DFT results

shorted metal-ferroelectric-metal structure of Pca2_1 Hf<sub>0.5</sub>Zr<sub>0.5</sub>O<sub>2</sub>(001) with Cu(111) as top and bottom electrodes, 8 cation planes thick, ordered alloy, fcc Cu strained to fit the film, abrupt single-domain model, polarization counted from cubic fluorite, polarized from bottom to top, with one O moved from the film's outermost layer into the electrode at the bottom interface, one per 79 Å², neutral cell by r2SCAN+rVV10 (remark: not checked against measurements; the moved atom left the layer that it was put in) -> d(vacancy–nearest O) after relaxation 2.37 Å, d(vacancy–nearest Hf) after relaxation 2.00 Å, d(vacancy–nearest Cu) after relaxation 1.54 Å, distance from the moved O to the nearest Zr after relaxation 2.12 Å, distance from the moved O to the nearest O (after relaxation) 2.44 Å, distance from the moved O to the nearest Hf after relaxation 2.31 Å